Calculated properties

Task: estimate the r²SCAN with HSE06 band edges result for an oxygen-site vacancy (VO) in F2Mg2O3Se [Pnma, no. 62] (site 4c at 0.16 0.25 0.1) (remark: further charges may be stable).
Answer: emission width at 300 K (electron capture at charge +1) 0.75 eV

Q: What does HSE06 hybrid DFT give for an oxygen-site vacancy (VO) in O6Sc3Y [Ia-3, no. 206] (remark: further charges may be stable)?
A: The emission width at 300 K (hole capture at charge +1) is 0.67 eV.

Task: estimate the r²SCAN with HSE06 band edges result for Bi vacancy in BiCdS2Br [C2/m].
Answer: emission width at 300 K (electron capture at charge -2) 0.52 eV

Q: What does r²SCAN+rVV10 with HSE06 band edges give for selenium replacing arsenic (SeAs) in stibioclaudetite (AsO3Sb) [P21/c, no. 14]?
A: The emission width at 300 K (electron capture at charge 0) is 0.70 eV.

Task: estimate the r²SCAN with HSE06 band edges result for Mg on Y's site in Y3BiO7 [P-1] (site 2i at 0.46 0.99 0.25).
Answer: emission width at 300 K (electron capture at charge 0) 0.64 eV

Q: What does r²SCAN with HSE06 band edges give for silicon replacing vanadium (Si_V) in InO4V [Cmcm, no. 63] (remark: further charges may be stable)?
A: The emission width at 300 K (electron capture at charge 0) is 0.67 eV.

Q: What does r²SCAN with HSE06 band edges give for niobium replacing titanium (NbTi) in ilmenite-type MgO3Ti?
A: The emission width at 300 K (hole capture at charge 0) is 0.66 eV.

Task: estimate the r²SCAN with HSE06 band edges result for tin on the magnesium site (SnMg) in Ag2MgS4Sn [I-4, no. 82] (remark: further charges may be stable).
Answer: emission width at 300 K (electron capture at charge +2) 0.35 eV